First-principles data

## Al2Cu5Mg in I4_1/amd, no. 141
r2SCAN results
enthalpy of formation: -0.17 eV atom⁻¹

## ThB4 in P4/mbm
r2SCAN results
enthalpy of formation: -0.65 eV atom⁻¹
lab value: formation enthalpy -217 kJ/mol, or -0.45 eV/atom (298 K)

## Cu2Pt9Ta in P4/mmm, no. 123
r2SCAN results
enthalpy of formation: -0.36 eV atom⁻¹

## RuNiGe2 in Pmc2_1, no. 26
r2SCAN results
enthalpy of formation: -0.27 eV atom⁻¹